Calculated properties

KLiCd3O4 (Cm) was studied in r²SCAN, where its hole conductivity effective mass (directional harmonic mean) equals 0.938 mₑ.
Within MS-B86bl, Rb2CdPbTe4 (P4_2/mcm, no. 132) is found to have a computed energy gap of 0.00 eV.